Computed values

HSE06 ΔSCF on r2SCAN geometries predicts that the Nb–H complex (Nb_W–H_i) in 2H-tungsten(IV) sulfide (P63/mmc) (2H polytype, at the measured lattice, charge 0, atom: S with 2 W at 2.41 Å and 1 Nb at 2.43 Å, 2.4 Å from the defect) (remark: such values missed their lab check, which had only other elements) has a core-level S 2p binding-energy shift (relative to the perfect crystal) of -0.29 eV.